TiZrCrRu (P4mm) by MACE-MPA-0 (machine-learned potential) => average volume per atom 15.8 Å3/atom
SrCu2O4 (I41/a) by r²SCAN+D3(BJ) => average volume per atom 11.8 Å3/atom
ordered In<sub>0.25</sub>Al<sub>0.75</sub>As<sub>0.5</sub>Sb<sub>0.5</sub> (R3m) by PBEsol => average volume per atom 27.3 Å3/atom
LaAlIn<sub>2</sub>O<sub>6</sub> (R-3) by TM => average volume per atom 13.9 Å3/atom